compound	case	theory	remark	Ru-O distance in the transition state (breaking bond) [Å]	magnitude of the transition state's imaginary frequency (rigid slab) [cm-1]	net Bader charge on the adsorbate in the transition state [e]	zero-point correction to the forward barrier [eV]
the reaction Ru(acac)3* → Ru(acac)2* + acac* on Ru(0001) precovered with 0.6 acac per nm²	1.59 nm² cell, acac: acetylacetonate	rev-vdW-DF2	the barrier may be too high, as the path starts above the reactants' lowest state; DFT didn't follow the whole path	2.08	47	-1.35	0.00